rigid-ion Morse (force field) run on ordered Zr0.25Ti0.75O2 (P-4m2, tetragonal), +0.75% [110] uniaxial strain finished: energy relative to the unstrained structure = 0.461 meV atom⁻¹, uniaxial stress (+ tensile, − compressive) = 1.604 GPa
GGA-PBEsol run on Ga2AlAs3 (P3m1, trigonal), (0001) biaxial strain, ε∥ = +3%, ε⊥ = 0 finished: energy relative to the unstrained structure = 21.14 meV atom⁻¹, mean in-plane stress (negative in compression) = 4.605 GPa